Simulation summary

* Ga2Se2S (R3m): vdW-DF-cx (remark: doubtful: the cells may differ in a second way, such as a distortion that only some of them made, so their differences needn't come from the stated change) bulk modulus 43 GPa
* Cd5ZnSSe5 (P3m1), -2% (0001) biaxial strain: evGW@r²SCAN calculated minimum direct band gap 1.692 eV
* Sc5Pt4Mg (P4/mmm): PBEsol calculated electronic band gap 0.0 eV
* SbIn3O6 (P2_1/m): SevenNet-l3i5+D3(BJ) (machine-learned potential) lowest optical phonon frequency at Γ (imaginary shown as negative) -99.65 cm-1
* TaZr3Co4 (Pmmm): SCAN (remark: doubtful: it includes the strain energy of another functional's geometry) E_form -0.3 eV per atom
* C15 ScNi2: HSE06 (remark: without LO-TO splitting) highest optical phonon frequency at Γ 332 cm-1
* SiS (Cmc2_1): HSE06+D3(BJ) atomic volume 21 Å³/atom
* IrPt (R-3m): RPA@r²SCAN (remark: doubtful: it includes the strain energy of another functional's geometry) E_form 0.1 eV per atom